When a sheet of BiTe2 [C2/m] (3 layers) is calculated with r²SCAN+D3(BJ), the conduction band minimum below the vacuum level is 3.92 eV.

We ran AM05 on orthorhombic Zr₂InAl [Pmmm] and found that its bulk elastic modulus is 107 GPa.

We ran N12 on Pb4S3Se [P21/m] and found that its theoretical min. direct gap is 0.570 eV.

We ran HSE on trigonal Sc₃ZrGe₂C₂ [P3m1] and found that its density of electronic states g(E) within roughly 0.4 eV on either side of the Fermi level is 0.208 states/eV per atom.